Task: estimate the DFT (PBEsol) result for Hf5Al2C3 [R-3m, #166].
Answer: theoretical band-gap energy 0.00 eV

Q: What does r2SCAN+U give for the CdNiFe4O8(01-15) surface [R3m, #160] (remark: may be polar)?
A: The surface energy per unit area is 1.32 J/m².

Q: What does DFT (r2SCAN) give for the (0001) surface of Ta7Fe6 [R-3m]?
A: The H2O adsorption energy ΔE_ads in the molecular state from r2SCAN is -0.93 eV.

Task: estimate the the study of a defect (r2SCAN, along one configuration coordinate) result for the Cd(Al) defect in CaAl2O4 [P2_1/c, #14].
Answer: FWHM of the defect emission band at 300 K 0.79 eV and total Huang-Rhys (HR) factor of the defect centre 28.9